Simulation summary

[r²SCAN+rVV10//rev-vdW-DF2] the reaction HCOOH* → HCOO* + H* on Ru(0001) precovered with 5.9 O per nm², 1.02 nm² cell (remark: the same calculation in rev-vdW-DF2 missed its lab check on clean surfaces' barriers; any barrier to entering the layer is left out): apparent activation energy relative to the gas-phase reactant = -0.60 eV
[rev-vdW-DF2] HCOOH(ads) → COOH(ads) + H(ads) on Mo(110) at a N(CH3)2 precoverage of 4.5 nm⁻², 1.12 nm² cell (remark: this method missed its lab check on clean surfaces' barriers; the layer rearranges into a higher form than its reference, and a lower one may exist; any barrier to entering the layer is left out): apparent activation energy relative to the gas-phase reactant = -0.72 eV
[r²SCAN+rVV10//rev-vdW-DF2] the reaction Al(CH3)3* → Al(CH3)2* + CH3* on Rh(211) precovered with 1.7 acac per nm², 1.78 nm² cell, acac: acetylacetonate (remark: the same calculation in rev-vdW-DF2 missed its lab check on clean surfaces' barriers; any barrier to entering the layer is left out; only an estimate, as no saddle converged; the slab's lower magnetic state isn't used): apparent activation energy relative to the gas-phase reactant = -2.59 eV